Simulation summary

According to DFT-PBEsol, interstitial Cl at the 1/2⟨111⟩ edge dislocation in cubic Nb [Im-3m, cubic] (slip vector 1/2⟨111⟩ on (110), line sense along ⟨112⟩, one defect per 8.0 Å of dislocation length) has a bulk value of the shortest Cl bond length of 2.24 Å and a Löwdin atomic charge on Cl (bulk) of 0.47 e.